single Ca atom on freestanding pristine monolayer 1T-ZrS₂ by HSE06+rVV10 on r²SCAN+rVV10 geometries (remark: the same calculation in r2SCAN+rVV10 missed its lab check) → −ΔE_ads at the most stable site, relative to the free atom 3.66 eV
one Sr atom on a substrate-free 1T-HfSe₂ single layer with an isolated Se vacancy in the upper atomic plane of Se by HSE06+rVV10 on r²SCAN+rVV10 geometries (remark: the same calculation in r2SCAN+rVV10 missed its lab check) → −ΔE_ads at the most stable site, relative to the free atom 3.24 eV, most favourable site energy, adatom on the perfect sheet taken as zero -0.06 eV
Mo (Im-3m), W-C pair (W on Mo's site and interstitial C), 108-site supercell, 1.96 Å apart, sharing 4 host neighbours, C beside 5 Mo by DFT (r2SCAN) (remark: not checked against measurements) → binding energy Eb (positive values indicate an attractive interaction) -0.067 eV
nickel monosilicide (Pnma, no. 62), Pt on one Ni site paired with O displaced from the center of a second, vacant Ni site, MnP prototype, 96 atoms in the defect-free supercell by DFT (r2SCAN) (remark: not checked against measurements; may include binding to the vacancy beside O; the interaction reaches far, so further shells and periodic images may matter) → Eb of the most stable configuration found (Eb > 0 for attraction) 0.152 eV
one Cs atom on free-standing monolayer 1H-WSe2 with O in place of one Se of the upper face by RPBE on r²SCAN+rVV10 geometries (remark: the same calculation in r2SCAN+rVV10 missed its lab check) → −ΔE_ads at the most stable site, relative to the free atom 1.04 eV, energy at the penetration transition state, referenced to the free atom 10.06 eV, most favourable site energy, adatom on the perfect sheet taken as zero -0.42 eV, energy at the through-sheet saddle point with respect to an adatom on the defect-free sheet 10.68 eV
copper dialuminide (I4/mcm, no. 140), Si_Cu-C_i pair, θ structure, 96-site cell, d = 3.22 Å, no host atom neighbouring both, C with 4 Al neighbours by DFT (r2SCAN) (remark: not checked against measurements; the lone Si has another site of nearly the same energy; may not be converged with the k-mesh) → binding energy Eb (positive values indicate an attractive interaction) 0.009 eV
one Cd atom on free-standing monolayer 1H-MoSe2 with O in place of one Se of the upper face by HSE06+rVV10 on r²SCAN+rVV10 geometries (remark: the same calculation in r2SCAN+rVV10 missed its lab check) → −ΔE_ads at the most stable site, relative to the free atom 0.49 eV, energy at the penetration transition state, referenced to the free atom 3.96 eV, most favourable site energy, adatom on the perfect sheet taken as zero -0.22 eV, energy at the through-sheet saddle point with respect to an adatom on the defect-free sheet 4.22 eV
single Ru atom on freestanding graphene containing a 21.8° tilt grain boundary composed of 5-7 rings by RPBE on r²SCAN+rVV10 geometries (remark: the same calculation in r2SCAN+rVV10 missed its lab check) → −ΔE_ads at the most stable site, relative to the free atom 1.22 eV, most favourable site energy, adatom on the perfect sheet taken as zero -0.30 eV